Simulation summary

1. bare tungsten(110) versus amorphous SiO2, OH coverage 4.1 nm⁻², initial uptake of dichlorobis(cyclopentadienyl)hafnium after the inhibitor bis(dimethylamino)dimethylsilane (100 Pa; a full layer wherever it stays), gas-phase precursor at a pressure of 10 Pa: transition-state theory on rev-vdW-DF2//r2SCAN+rVV10 (no better than guessing on published processes) (remark: this method missed its lab check on sticking probabilities; first steps on ideal surfaces, not a film's selectivity; one patch of a glass that a learned potential made; the reference surface relaxed to a lower form; the slab has a lower form; this approach missed its lab check on selectivity; uptake on SiO2 may be too high; uptake on W(110) may be too high) log10 of the uptake rate on W(110) over that on SiO2 (150 °C) 1.7, log10 of the uptake rate on W(110) over that on SiO2 (250 °C) 1.6